formula, space group, theory, plasma frequency [eV], rms Fermi velocity [×10⁵ m/s], resistivity times mean free path [×10⁻¹⁶ Ω m²], lowest plasma frequency [eV], highest plasma frequency [eV], resistivity times mean free path along best axis [×10⁻¹⁶ Ω m²]
Sc2Pt9Zn, "P4/mmm, no. 123", DFT (r2SCAN), 4.53, 3.99, 10.5, 3.64, 4.91, 8.96
Ba3Pt7Sn2, "R-3m, no. 166", DFT (r2SCAN), 3.48, 5.34, 22.9, 2.40, 4.98, 12.0
Ba2MgAlTe5, "Cmc21, no. 36", r²SCAN+rVV10, 1.20, 1.97, 69.9, 0.84, 1.68, 37.5
Y2Pt3CuSn4, "P-4m2, no. 115", DFT (r2SCAN), 5.09, 7.58, 14.8, 4.90, 5.18, 14.2